Simulation summary

We ran DFT-r2SCAN on a (310) slab of Ti2Ce5O12 (C2/m) and found that its surface energy is 1.00 J/m2. When a (211) slab of IrCo7 (Fm-3m) is calculated with DFT-r2SCAN, the surface energy is 2.59 J/m2. We ran DFT-r2SCAN on a (10-17) slab of SrBaO2 (R-3m) and found that its surface energy is 0.66 J/m2. When the (10-13) surface of ZrFe3Ge2 (P63/mmc) is calculated with DFT-r2SCAN, the surface energy is 1.74 J/m2. When a (102) slab of NiCoLa4 (Pmc2_1) (spin polarization neglected) is calculated with DFT-r2SCAN, the surface energy is 0.86 J/m2. We ran r²SCAN+rVV10 on a (001) slab of BiSrSe2F (P4/nmm) and found that its surface energy is 0.28 J/m2. We ran DFT-r2SCAN on a (010) slab of Mo3Nb (Immm) and found that its surface energy is 2.91 J/m2. When a (01-18) slab of GeAs3S6 (R3) is calculated with r²SCAN+rVV10, the surface energy is 0.23 J/m2. When a (110) slab of AlInCu2Se2S2 (C2) is calculated with DFT-r2SCAN, the surface energy is 0.46 J/m2. We ran DFT-r2SCAN on the (011) surface of Ca3AlN3 (P21/c) and found that its surface energy is 1.23 J/m2. When a (100) slab of WSc2O6 (P4_2/mnm) is calculated with DFT-r2SCAN, the surface energy is 1.14 J/m2. We ran DFT-r2SCAN on the (211) surface of Os3Sn7 (Im-3m) and found that its surface energy is 1.10 J/m2. When a (111) slab of SnAuMn (F-43m) is calculated with DFT-r2SCAN, the surface energy is 1.00 J/m2. We ran DFT-r2SCAN on a (110) slab of C15 Zn2Zr (Fd-3m) and found that its surface energy is 1.74 J/m2. We ran r²SCAN+rVV10 on a (102) slab of SnIn2Te (I-42d) and found that its surface energy is 0.52 J/m2. When a (110) slab of CsCl-type RuZr is calculated with DFT-r2SCAN, the surface energy is 2.27 J/m2.